{"compound": "FePt2Ta", "space_group": "#123", "system": "Mo incorporated on the Fe sublattice (MoFe), 1/8 substitution", "method": "PBEsol", "a [angstrom]": 3.814, "cell parameter along the c axis [angstrom]": 3.973, "average distance from the impurity site to the 12 nearest atoms [angstrom]": 2.768, "volumetric strain based on volume per atom [%]": 1.427}
{"compound": "As2Ni4Yb", "space_group": "#136", "system": "(001) facet, 7.4 Å thick layer", "method": "HSE06", "remark": "doubtful: it includes the strain energy of another functional's geometry", "surface energy γ [J/m²]": 1.56}